Within r²SCAN, In<sub>2</sub>PoS<sub>2</sub> in I4<sub>1</sub>md is found to have a r2SCAN band gap before spin-orbit correction of 1.70 eV.
intermetallic Pt<sub>2</sub>CuZn<sub>3</sub> in P-3m1 was studied in r²SCAN, where its N(E<sub>F</sub>) equals 0.31 per eV per atom.
Gd<sub>2</sub>OsIrP<sub>2</sub>O<sub>2</sub> in P-4m2 was studied in r²SCAN, where its average Bader volume of Gd equals 15.2 Å3, its average Bader volume of Os equals 18.1 Å3, its average Bader volume of Ir equals 18.7 Å3, its average Bader volume of P equals 17.7 Å3 and its average Bader volume of O equals 12.7 Å3.
Within r²SCAN, intermetallic Sc<sub>2</sub>Pt<sub>2</sub>Ag in P4/mbm is found to have a main component V<sub>zz</sub> of the EFG tensor at Sc of 3.34 ×10²¹ V/m², an EFG asymmetry parameter η at the Sc site of 0.07, a Sc NQCC (absolute value) of 17.8 MHz, a highest zero-field quadrupole resonance frequency of the Sc nuclei of 3.81 MHz, a main component V<sub>zz</sub> of the EFG tensor at Ag of 11.3 ×10²¹ V/m² and an EFG asymmetry parameter η at the Ag site of 0.00.
Within r²SCAN, the 119Sn Mössbauer spectrum of BaAg2SnGe in P4/nmm is found to have a chemical isomer shift of tin relative to SnO<sub>2</sub> or CaSnO<sub>3</sub> of 2.26 mm/s, a Sn quadrupole splitting of 1.33 mm/s, a main component V<sub>zz</sub> of the EFG tensor at Sn of -16.1 ×10²¹ V/m² and an EFG asymmetry parameter η at the Sn site of 0.00.
La2Pt4Al3 in Cmce was studied in r²SCAN, where its density of states at the Fermi level with spin-orbit coupling equals 0.46 per eV per atom and its E<sub>coh</sub> with spin-orbit coupling equals 5.48 eV per atom.
Within r²SCAN+rVV10, Tl2ZrI4Cl2 in C2/m is found to have a calculated smallest same-k valence-to-conduction gap with SOC of 1.89 eV.
Within r²SCAN shifted to the HSE06 gap, AgAsS2 in C2/c is found to have a refractive index along the b axis at 589 nm of 3.21, a refractive index at 589 nm for light polarized at 10° to a of 3.35 and a n(589 nm) at 22° from c of 5.73. Experimentally, AgAsS2 (trechmannite, R-3) has a refractive index of 2.6 (single crystal, at 589 nm, in the basal plane).
LaCuSnS<sub>3</sub> (lanthanum copper tin sulfide) in P2<sub>1</sub>/m was studied in HSE06, where its calculated VBM–CBM gap equals 2.15 eV.
Within r²SCAN, Y<sub>2</sub>RhCu<sub>3</sub>Ge<sub>4</sub> (yttrium rhodium copper germanide) in P-4m2 is found to have a per-atom electron population of the occupied Y(4d) states of 2.1, a barycentre of the filled part of the Y 4d band referenced to the Fermi energy of -2.72 eV, a per-atom electron population of the occupied Rh(4d) states of 8.4, a barycentre of the filled part of the Rh 4d band referenced to the Fermi energy of -2.75 eV, a per-atom electron population of the occupied Cu(3d) states of 9.7 and a barycentre of the filled part of the Cu 3d band referenced to the Fermi energy of -3.78 eV.
Nb<sub>3</sub>S<sub>5</sub> (niobium sulfide) in P1 was studied in r²SCAN, where its V/N equals 18.4 Å³/atom.
Within r²SCAN+rVV10, rhombohedral Sb<sub>2</sub>Te<sub>3</sub> is found to have a per-atom electron population of the occupied Sb(5s) states of 1.9, a normalized first moment of the occupied Sb 5s projected density of states about the VBM of -9.21 eV, a per-atom electron population of the occupied Sb(5p) states of 2.8, a per-atom electron population of the occupied Te(5s) states of 1.9, a normalized first moment of the occupied Te 5s projected density of states about the VBM of -11.42 eV and a per-atom electron population of the occupied Te(5p) states of 4.3.
Sc<sub>4</sub>GaAsTe<sub>2</sub> in P2/m was studied in r²SCAN, where its bare conduction-electron plasma energy E<sub>p</sub> equals 2.20 eV, its lowest unscreened intraband plasma energy over electric-field directions equals 2.00 eV, its energy of the lowest plasmon mode equals 16.46 eV, its solar absorptance at zero transmittance equals 58 %, its daylight transmittance of a 10 nm film equals 40 % and its spectral width of the indefinite-permittivity range equals 0.00 eV.
intermetallic MgRh<sub>2</sub>Ga<sub>3</sub> in Cmmm was studied in r²SCAN, where its real part of the dielectric constant at a wavelength of 633 nm equals -4.8 and its imaginary part of the relative permittivity at 633 nm equals 7.0.
Within r²SCAN, Lu<sub>2</sub>MoO<sub>6</sub> (lutetium molybdenum oxide) in I4<sub>1</sub>/acd is found to have a main component V<sub>zz</sub> of the EFG tensor at Lu of 13.9 ×10²¹ V/m², an EFG asymmetry parameter η at the Lu site of 0.50, a Lu NQCC (absolute value) of 1175 MHz, a highest zero-field quadrupole resonance frequency of the Lu nuclei of 245 MHz, a main component V<sub>zz</sub> of the EFG tensor at Mo of -12.8 ×10²¹ V/m² and an EFG asymmetry parameter η at the Mo site of 0.00.
Within r²SCAN, AgPSe in Pnma is found to have a N(E<sub>F</sub>) of 0.14 per eV per atom.